First-principles data

HISS gives a N atom occupying an O lattice site (N(O)) in monoclinic HfO₂ (P2₁/c) (at the O site with 4 Hf neighbors (average distance 2.20 Å), spin moment 1 μB in the 0 charge state and 0 μB in the -1 charge state, with the 0 charge state in a metastable structure) (remark: one charge is never the lowest (negative U); such values missed their lab check) an emission width at 0 K (electron capture at charge 0) of 0.56 eV.
PBEsol gives nickel at the coincidence-lattice interface of rhodium (111) with the (0001) face of β-phase Si₃N₄ (one solute atom per 1.56 nm², with Si₃N₄ strained 2% and 2% to fit a 25:3 surface-cell match at 30° rotation) (remark: the same calculation in r2SCAN missed its lab check; an idealized interface, with no sites tried inside the Si3N4; includes a transfer of charge that parted faces wouldn't have) a Rice-Wang change in the work of separation per solute atom (negative if embrittling) (solute on the Si3N4 fracture surface) of 0.81 eV.